DFT results

Sc5AuCu4 [P4/mmm], (101) surface, 12.7 Å film by LDA (remark: doubtful: it includes the strain energy of another functional's geometry) -> specific surface energy 1.8 J/m²
trigonal Cs2PtF6 (cesium hexafluoroplatinate(IV)) [P-3m1, No. 164], (10-10) face, thickness t = 10.7 Å by PBEsol -> specific surface energy 0.2 J/m²
monoclinic SrYAuSe3 [P21/m, No. 11], (0 1 0) face, thickness t = 8.2 Å by HSE06 -> specific surface energy 0.5 J/m²
monoclinic Zr5NbC5 [C2/m, No. 12], (1 0 0) face, thickness t = 14.7 Å by HSE06 (remark: doubtful: it includes the strain energy of another functional's geometry) -> specific surface energy 3.8 J/m²
tetragonal CoCu8 [I4/mmm, No. 139], (0 0 1) face, thickness t = 7.1 Å by r2SCAN -> specific surface energy 1.8 J/m²
LaZn5Ga2 [Immm], (100) surface, 10.1 Å film by MACE-MPA-0 (machine-learned potential) -> specific surface energy 0.9 J/m²
monoclinic ZnGePAs [Cc, No. 9], (0 1 0) face, thickness t = 3.9 Å by WC (remark: doubtful: it includes the strain energy of another functional's geometry) -> specific surface energy 0.6 J/m²
orthorhombic CdHg2Zn2Se5 [Imm2, No. 44], (0 1 0) face, thickness t = 6.3 Å by HSE06 -> specific surface energy 0.3 J/m²
BaCd2 [Imma], (110) surface, 8.8 Å film by PBEsol -> specific surface energy 0.7 J/m²
MnP-type NiSi [Pnma], (001) surface, 13.8 Å film by HSEsol (remark: doubtful: it includes the strain energy of another functional's geometry) -> specific surface energy 2.2 J/m²
orthorhombic Y5SbBi4 [Immm, No. 71], (1 0 0) face, thickness t = 4.4 Å by PBEsol -> specific surface energy 0.9 J/m²
orthorhombic LaAu2 [Imma, No. 74], (1 1 0) face, thickness t = 5.9 Å by r2SCAN -> specific surface energy 1.0 J/m²
TiVGe [P4/nmm], (101) surface, 9.5 Å film by r2SCAN -> specific surface energy 2.8 J/m²
trigonal Hf2TiSiC4 [P3m1, No. 156], (11-20) face, thickness t = 6.8 Å by PBEsol -> specific surface energy 1.7 J/m²
Sc4CoCu3 [P4/mmm], (110) surface, 8.9 Å film by r2SCAN (remark: doubtful) -> specific surface energy 1.5 J/m²
hexagonal LaRhIn [P-62m, No. 189], (10-10) face, thickness t = 6.5 Å by r2SCAN -> specific surface energy 1.1 J/m²
Cd3ZnSTe3 [R3m], (11-20) surface, 8.8 Å film by r2SCAN -> specific surface energy 0.3 J/m²
trigonal KNaPH [P3m1, No. 156], (11-20) face, thickness t = 14.9 Å by r2SCAN -> specific surface energy 0.3 J/m²
monoclinic CoCu3Sn6 [P21/c, No. 14], (0 0 1) face, thickness t = 18.2 Å by PBEsol -> specific surface energy 0.9 J/m²
MgTi4O8 [F-43m], (001) surface, 12.6 Å film by PBEsol -> specific surface energy 0.7 J/m²
orthorhombic Sc6MnGa5 [Immm, No. 71], (0 0 1) face, thickness t = 20.8 Å by HISS (remark: doubtful: it includes the strain energy of another functional's geometry) -> specific surface energy 1.3 J/m²
tetragonal ordered NaBr0.2I0.8 [I4/mmm, No. 139], (1 0 0) face, thickness t = 9.0 Å by optPBE-vdW (remark: doubtful: it includes the strain energy of another functional's geometry) -> specific surface energy 0.3 J/m²
orthorhombic ZrNb2Mo2 [Cmcm, No. 63], (0 0 1) face, thickness t = 4.7 Å by HSE06 (remark: doubtful: it includes the strain energy of another functional's geometry) -> specific surface energy 2.3 J/m²
orthorhombic Sr2CaAu [Pnma, No. 62], (0 1 0) face, thickness t = 10.3 Å by r2SCAN -> specific surface energy 0.4 J/m²